First-principles data

- Zr3Te2Se [R32]: r²SCAN+rVV10 mixing energy relative to ZrTe and ZrSe in the P-6m2 structure 44.76 meV atom⁻¹